Computed values

Q: What does r2SCAN+rVV10 give for the band of the Si-H stretch of SiH bonded to three Si (one mode per cell) at the reacting site after the step PH3(g) → PH2* + H* (at two neighbouring top atoms (bare Si and bare Si)) on Si(111) covered with hydrogen except at the reacting site (cell area 1.2 nm²) (remark: the product may have lower forms)?
A: The avg. bond length (stretching bonds) is 1.495 Å and the interatomic force constant along the bond axis, from the Cartesian Hessian is 15.9 eV/Å².

Task: estimate the r2SCAN+rVV10 result for the band of the Hf-Cl stretch of Cl bonded to Hf (one mode per cell) at the reacting site after the step O-HfCl3* + H2O → O-HfCl2(OH)* + HCl (earlier: HfCl4 binds at O-H and loses Cl as HCl) on α-cristobalite SiO2(101) with 4.9 single silanols per nm² (1.6 nm² cell) (remark: the product may have lower forms).
Answer: avg. bond length (stretching bonds) 2.338 Å and interatomic force constant along the bond axis, from the Cartesian Hessian 13.3 eV/Å²

Q: What does DFT (PBEsol) give for the band of the symmetric N-H stretch of hydrogen-bonded NH2 bonded to Si (the higher in wavenumber of 2 such; 2 modes per cell) at the reacting site after the step N-MoF5* + NH3 → N-MoF4(NH2)* + HF (earlier: MoF6 binds at N-H and loses F as HF; one surface proton had also moved) on β-Si₃N₄(0001) surface terminated with 6.0 NH₂ and 6.0 NH per nm² (cell area 1.5 nm²) (remark: the product may have lower forms)?
A: The avg. bond length (stretching bonds) is 1.022 Å.